First-principles data

At the PBEsol ΔSCF on r²SCAN+rVV10 geometries level, a C atom (in C9H23HfN2O; bonded to 3 H and C; one of 4 alike) of the adsorbed product of the step O-Hf(NEtMe)3* + iPrOH → O-Hf(NEtMe)2(OiPr)* + HNEtMe (earlier: Hf(NEtMe)4 binds at O-H and loses NEtMe as HNEtMe) on (101) surface of α-cristobalite SiO₂ with a single-silanol density of 4.9 nm⁻² (coverage 0.61 per nm²) (remark: its lab check passed, but had no case like this; the product may have lower forms) shows a binding energy E_b of the carbon 1s level with respect to the vacuum level of the surface without adsorbates (calibrated to one measured line) of 289.87 eV.